* polar Pca2_1 ZrO2(111) slab between the (0001) faces of two ruthenium electrodes shorted together, 6 cation planes thick, hcp Ru strained to fit the film, abrupt single-domain model, polarization counted from cubic fluorite, with 1/2 O added and 1/2 H added for each outermost cation at its top interface, polarized away from the top interface, at the interface that the polarization points away from: r2SCAN+rVV10 (remark: not checked against measurements) max. height of film O above the film's terminating cation layer 2.18 Å